Computed values

At the rev-vdW-DF2 level, Ba4SbTe2Br (space group I4/mmm) shows a mh* (harmonic average over directions) of 0.356 m₀.
At the r2SCAN meta-GGA level, neutral In on the Te site (site 1 of 3) in In8Te3Se2S3 (space group Cm) (supercell of 48 atoms) shows a mean outward NN displacement Δr around the defect of -0.073 Å and a maximum host-atom displacement of 0.645 Å.
According to GGA-PBEsol, GaZn2Hf2(100) (space group P4/mbm) (12.8 Å slab) has a density of states N(E) averaged over approximately EF ± 0.2 eV of 0.648 states/eV per atom.
At the PET-OMAD-S (machine-learned potential) level, InSbTe4 (space group C2/m) shows an atomic volume of 29.9 Å^3/atom.
According to GGA-PBEsol, Ir3Ca5S12 (space group P-62m) has a θD from elastic constants of 257.6 K.
According to GGA-PBEsol, a Sn atom occupying a Mg lattice site in GaRhMg (space group P31m) (1 in every 9 substituted) has an energy of substitution of 0.09 eV.
According to GGA-PBEsol, a neutral Al-site vacancy in a sheet of AlNaP2Se6 (40-atom host supercell, chemical potentials taken from the elemental phases) (remark: doubtful) has a formation energy of 4.94 eV.
At the GGA-PBEsol level, ZrFe6Ge4 (space group R-3m) (remark: not the ground state) shows a magnetic moment per atom of 0.93 μB/atom.